First-principles data

At the r2SCAN on r2SCAN+rVV10 geometries level, a Si atom (in F3Si; bonded to 3 F, and to O of the surface) of reacted SiF4 (split into F3Si (on O and Zr) and F (on Zr)) on bare monoclinic ZrO2(-111) (coverage 0.75 per nm²) (remark: other products may be lower) shows a Bader effective charge of silicon in the ground state of 3.25 e, a q_Bader(Si) with the core hole (hole charge included) of 3.55 e and a screening electrons gained by the adsorbate with the core hole (Bader count, which overstates charge transfer) of 0.34.

At the optB88-vdW//rev-vdW-DF2 level, CH3NC(CH3)NCH2 loss from surface-bound Co(CH3NC(CH3)NCH2), with both fragments remaining adsorbed, on Co/Si-terminated CoSi(100) (remark: the same calculation in rev-vdW-DF2 missed its lab check) shows an activation barrier relative to the adsorbed reactant of 0.72 eV.